Task: estimate the LAK result for Sc₂In₂As₃F₃ in C2 (remark: doubtful).
Answer: hole conductivity effective mass (directional harmonic mean) 1.284 m_0

Q: What does rMS-RPBEl give for omega-titanium (+1% strain along [0001], no Poisson relaxation)?
A: The mean Fermi velocity ⟨vF⟩ is 2.141 10⁵ m/s, the ΔE vs. the undeformed cell is 0.979 meV atom⁻¹ and the uniaxial normal stress (compression negative) is 2.642 GPa.

Task: estimate the r2SCAN+rVV10 result for Sn₃HfS₃Se₅ in P3m1 (-1% (0001) biaxial strain).
Answer: theoretical band gap Eg 0.87 eV

Q: What does DFT (r2SCAN) give for ordered In₀.₄Al₀.₆As₀.₂P₀.₈ in R3m?
A: The hole conductivity effective mass (directional harmonic mean) is 0.297 m_0, the Hill shear modulus is 41.80 GPa, the polycrystalline Young's modulus (Hill) is 106.3 GPa, the C11 is 140.1 GPa and the C12 is 48.92 GPa.

Experiment gives SiO2 (amorphous) an electron mass of 0.5 m_e (film, tunnelling effective mass, thermally grown thin oxide, Fowler-Nordheim tunnelling).
Task: estimate the GLLB-SC result for β-cristobalite silica in I4̄2d (-1.2% (100) biaxial strain).
Answer: conduction-band effective mass 0.60 m_0

Q: What does WC give for ZnInAsSe in R3m?
A: The average volume per atom is 25.4 A^3/atom.

Task: estimate the SCAN+rVV10 result for Te₃As₄ in R3̄m.
Answer: average volume per atom 24.9 A^3/atom

Q: What does DFT (PBEsol) give for KRuO₃ in R3̄?
A: The electronic DOS in a window of about ±0.2 eV centered on the Fermi energy is 0.622 states/eV per atom.